Simulation summary

Compound, Case, Method, Remark, Result
amorphous SiO2 with 4.1 OH per 100 Å² of surface, "reaction [C6H4N3]* + Mo(CO)6 → [C6H4N3]Mo(CO)5* + CO at a full inhibitor layer of benzotriazole (bound by benzotriazole + OH* → C6H4N3* + H2O; 2.1 per nm²), less one molecule per cell,, surface cell area 1.45 nm²", rev-vdW-DF2//r2SCAN+rVV10, "not checked against measurements; from a constrained structure, not a true saddle; one patch of a glass that a learned potential made; the reference layer relaxed to a lower form; the slab has a lower form", transition-state energy (relative to the separated reactants) 0.97 eV; activation barrier (from the adsorbed state) 1.47 eV
"NH2/NH-terminated amorphous Si3N4 (4.3 NH2/nm², 4.3 NH/nm²)", "reaction N-H* + HfCp(NMe2)3 → N-Hf(C5H5)(NMe2)2* + HNMe2 (HfCp(NMe2)3 = (cyclopentadienyl)tris(dimethylamido)hafnium) at a full inhibitor layer of acetylacetone (enol) (bound by Hacac + NH2* → C5H7O2* + NH3; 3.4 per nm²), less one molecule per cell,, surface cell area 1.16 nm²", r2SCAN+rVV10, "not checked against measurements; from a constrained structure, not a true saddle; its edge-sharing tetrahedra may be unusually reactive; one patch of a glass that a learned potential made; the slab has a lower form", "transition-state energy (relative to the separated reactants) 1.32 eV; activation barrier (from the adsorbed state) 2.23 eV; shift of the transition-state energy by the inhibitor (inhibited less uninhibited surface, each at its best site) 1.80 eV"
amorphous Al2O3 with 7.2 OH per 100 Å² of surface, "reaction O-[C6H15Si]* + MoCl5 → O-MoCl4* + [C6H15Si]Cl at a full inhibitor layer of butyl(dimethylamino)dimethylsilane (bound by SiMe2(nBu)(NMe2) + H* → SiC6H15* + C2H7N; 2.7 per nm²), less one molecule per cell,, surface cell area 1.11 nm²", HSE06-D3(BJ)//r2SCAN+rVV10, "not checked against measurements; from a constrained structure, not a true saddle; one patch of a glass that a learned potential made; the reference layer relaxed to a lower form; the slab has a lower form; the true top may be higher", transition-state energy (relative to the separated reactants) 0.27 eV; activation barrier (from the adsorbed state) 1.58 eV
amorphous HfO2 with 6.7 OH per 100 Å² of surface, "reaction [C4H10O3P]H* + Hf(OtBu)4 → [C4H10O3P]Hf(OtBu)3* + tBuOH (Hf(OtBu)4 = tetrakis(tert-butoxo)hafnium) at a full inhibitor layer of butylphosphonic acid (bound by BuPO3H2 + OH* → PC4H10O3* + H2O; 3.3 per nm²), surface cell area 1.19 nm²", optB88-vdW//r2SCAN+rVV10, not checked against measurements; one patch of a glass that a learned potential made, transition-state energy (relative to the separated reactants) -0.04 eV; reaction energy (from the separated reactants to the adsorbed products) -0.23 eV; reaction energy (from the separated reactants to the separated products) 0.29 eV
clean (100)-oriented TiN surface, "reaction [C5H7O2]* + Mo(NMe2)4 → NMe2* + [C5H7O2]Mo(NMe2)3* (Mo(NMe2)4 = tetrakis(dimethylamido)molybdenum) at a full inhibitor layer of acetylacetone (enol) (bound by Hacac → C5H7O2* + ½ H2; 3.4 per nm²), less one molecule per cell,, surface cell area 1.78 nm²", r2SCAN+rVV10, not checked against measurements; an unconfirmed saddle; other bonds change too, transition-state energy (relative to the separated reactants) 1.57 eV; activation barrier (from the adsorbed state) 2.27 eV
bare Ru(0001), "reaction Ru(EtCp)2 → C14H17Ru* + H* (by C-H scission; Ru(EtCp)2 = bis(ethylcyclopentadienyl)ruthenium) at a full inhibitor layer of 3-hexyne (bound by hexyne → C6H9* + ½ H2; 3.2 per nm²), 1.57 nm² cell", r2SCAN+rVV10, not checked against measurements; an unconfirmed saddle, "transition-state energy (relative to the separated reactants) 1.21 eV; activation barrier (from the adsorbed state) 1.98 eV; shift of the transition-state energy by the inhibitor (inhibited less uninhibited surface, each at its best site) 3.50 eV"
"W (110), bare", "reaction SiH2(NEt2)2 → SiH(NEt2)2* + H* (SiH2(NEt2)2 = bis(diethylamino)silane) at a full inhibitor layer of (dimethylamino)trimethylsilane (bound by SiMe3(NMe2) → SiC5H14N* + ½ H2; 2.0 per nm²), surface cell area 1.48 nm²", rev-vdW-DF2//r2SCAN+rVV10, "not checked against measurements; the inhibitors move aside, over an unknown barrier; the top may be a constrained point on the way into the layer", "transition-state energy (relative to the separated reactants) 0.07 eV; shift of the transition-state energy by the inhibitor (inhibited less uninhibited surface, each at its best site) 3.48 eV"